- alpha-cristobalite GeO2 (P41212), (001) surface, 9.1 Å film: hybrid DFT (HSE06) electron affinity 5.59 eV
- trigonal InGaS₂ (P-3m1, trigonal), freestanding sheet, 4 layers: r2SCAN+D3(BJ) electron affinity 4.26 eV
- Li3PS2Se2 (Fmm2), (110) surface, 11.6 Å film: DFT-PBE electron affinity 3.72 eV
- rhombohedral BiSbTe₃ (R3m, rhombohedral), freestanding sheet, 3 layers: r2SCAN+rVV10 (remark: doubtful) electron affinity 4.46 eV